Task: estimate the r2SCAN meta-GGA result for hcp Ru Σ7 (0001) twist grain boundary containing C (energetically preferred site, 1.33 nm² of boundary area per solute atom).
Answer: nearest Ru neighbor distance of the C solute 1.97 angstrom, Bader charge of the C solute -0.86 e and Voronoi volume V_V of solute C 9.1 Å^3